{"compound": "monoclinic zirconium dioxide", "system": "nearest-neighbor V_O–Si_Zr pair, charge -1, spin 1/2, on the O site with 3 Zr at a mean 2.09 Å, about C1 symmetry, nucleus: Zr with 6 O at 2.03 to 2.20 Å, 3.45 Å from the atom with the most spin", "method": "DD-PBE0 on HSE06 geometries", "⁹¹Zr quadrupole coupling constant C_Q [MHz]": -67.6, "spin density integrated over the atom's Voronoi cell [electrons]": 0.038}